Calculated properties

PBEsol predicts that anti-site disordering in OsAl (space group Pm-3m, cubic) (degree of long-range order η = 0.75, 1 for perfect order, 0 for a random alloy) has a typical nearest-neighbour Al–Al separation of 2.71 angstrom, a typical shortest Al–Os distance for each Al atom of 2.55 angstrom and a typical nearest-neighbour Os–Os separation of 2.67 angstrom.
PBEsol gives randomly distributed substitutional Y on Al sites in YAl (space group Cmcm, orthorhombic) (6.2 defects per 100 lattice sites, i.e. 12% of the Al sublattice) (remark: even the perfect host changes shape in PBEsol, so it may not keep this structure; a cell changed shape, which a film might not allow) a typical nearest-neighbour Al–Al separation of 2.73 angstrom, a typical shortest Al–Y distance for each Al atom of 3.02 angstrom and a typical nearest-neighbour Y–Y separation of 3.30 angstrom.
PBEsol predicts that anti-site disordering in IrAl (space group Pm-3m, cubic) (degree of long-range order η = 0.75, 1 for perfect order, 0 for a random alloy) (remark: a cell changed shape, which a film might not allow) has a typical nearest-neighbour Al–Al separation of 2.71 angstrom, a typical shortest Al–Ir distance for each Al atom of 2.52 angstrom and a typical nearest-neighbour Ir–Ir separation of 2.78 angstrom.
PBEsol predicts that randomly distributed substitutional Al on W sites in ditungsten nitride (W2N) (space group I4_1/amd, tetragonal) (3.1 defects per 100 lattice sites, i.e. 5% of the W sublattice) has a typical nearest-neighbour Al–Al separation of 3.91 angstrom, a typical shortest Al–N distance for each Al atom of 2.01 angstrom, a typical shortest Al–W distance for each Al atom of 2.70 angstrom, a typical nearest-neighbour N–N separation of 2.85 angstrom, a typical shortest N–W distance for each N atom of 2.10 angstrom and a typical nearest-neighbour W–W separation of 2.71 angstrom.
PBEsol predicts that anti-site disordering in PdAl (space group P2_13, cubic) (degree of long-range order η = 0.75, 1 for perfect order, 0 for a random alloy) has a typical nearest-neighbour Al–Al separation of 2.76 angstrom, a typical shortest Al–Pd distance for each Al atom of 2.50 angstrom and a typical nearest-neighbour Pd–Pd separation of 2.78 angstrom.
PBEsol gives anti-site disordering in CuAl (space group C2/m, monoclinic) (degree of long-range order η = 0.76, 1 for perfect order, 0 for a random alloy) a typical nearest-neighbour Al–Al separation of 2.73 angstrom, a typical shortest Al–Cu distance for each Al atom of 2.44 angstrom and a typical nearest-neighbour Cu–Cu separation of 2.52 angstrom.
PBEsol predicts that randomly placed Al vacancies in Mo3Al (space group Pm-3n) (12.0 per 100 lattice sites, or 48% of the Al sites) has a typical nearest-neighbour Al–Al separation of 4.13 angstrom, a typical shortest Al–Mo distance for each Al atom of 2.70 angstrom and a typical nearest-neighbour Mo–Mo separation of 2.40 angstrom.
PBEsol predicts that randomly distributed substitutional Ru on Al sites in Ru2Al3 (space group I4/mmm, tetragonal) (12.0 defects per 100 lattice sites, i.e. 20% of the Al sublattice) (remark: a cell changed shape, which a film might not allow) has a typical nearest-neighbour Al–Al separation of 2.72 angstrom, a typical shortest Al–Ru distance for each Al atom of 2.51 angstrom and a typical nearest-neighbour Ru–Ru separation of 2.62 angstrom.